Calculated properties

When substitutional Sb at a Si dangling-bond site back-bonded to three N atoms near the SiO2/Si3N4 interface (2.0 Å into the a-Si3N4 from interface 1) is calculated with HISS (remark: one site in one model; shallow levels aren't counted; the defect moves or rebonds away from this site), the thermodynamically stable charge state with E_F at the valence band maximum of amorphous Si3N4 is 0.00 e and the equilibrium charge state at E_F = E_C in a-Si3N4 is -2 e.